DFT results

Bi₄Y₅Se [I4/m] was studied in DFT-PBEsol, where its bulk modulus B equals 63 GPa.
Phosphorus at the oxygen position (5-fold site) in Li₃TaO₄ (lithium orthotantalate) [P2/c] (substitution level 1/16) was studied in DFT-r2SCAN (remark: doubtful: it includes the strain energy of another functional's geometry), where its substitution energy equals 7.7 eV.